Simulation summary

crystal; symmetry; system; theory; remark; result
columbium; Im-3m, no. 229; Mn on a lattice site; r2SCAN; -; "net Bader charge of manganese -0.35 e; magnetic moment on the Mn atom 3.40 μ_B; trace of the relaxation volume tensor -3.5 Å³; closest Mn-Nb contact 2.86 Å"
vanadium(III) nitride; P-6m2, no. 187; Mn atom occupying a vanadium lattice site; r2SCAN; -; "net Bader charge of manganese 1.10 e; magnetic moment on the Mn atom 2.16 μ_B; trace of the relaxation volume tensor -0.2 Å³; closest Mn-N contact 2.03 Å; closest Mn-V contact 2.62 Å"
hydroxylated α-cristobalite SiO2(101) (single silanols, 4.9 OH/nm²); -; "Mn atom (in C3MnO3; bonded to 3 C, and to 2 O of the surface) of the adsorbed product of the step O-H* + Mn(MeCp)(CO)3 → O-Mn(CO)3* + MeCpH, coverage 0.61 per nm²"; r2SCAN on r2SCAN+rVV10 geometries; the product may have lower forms; "Bader effective charge of manganese in the ground state 1.21 e; QTAIM charge of Mn in the presence of the core hole, including the hole's charge 1.12 e; number of electrons gained by the adsorbate on core-hole formation from Bader analysis, which overestimates the charge transfer 0.28"
platinum dialuminide; Fm-3m, no. 225; Mn atom occupying an Al lattice site; r2SCAN; -; "net Bader charge of manganese 0.86 e; magnetic moment on the Mn atom 4.00 μ_B; trace of the relaxation volume tensor 1.4 Å³; closest Mn-Pt contact 2.59 Å; closest Mn-Al contact 2.96 Å"
titanium monosilicide; Pnma, no. 62; vacancy-mediated Mn diffusion, on Ti's site, paired with a vacancy of Ti, axes b < c < a; r2SCAN; -; "manganese Bader net charge in the minimum-energy state 0.55 e; Mn magnetic moment in the lowest-energy configuration 3.15 μ_B; defect relaxation volume in the ground state -4.1 Å³; d_min(Mn-Si) in the lowest-energy configuration 2.52 Å; d_min(Mn-Ti) in the lowest-energy configuration 3.22 Å"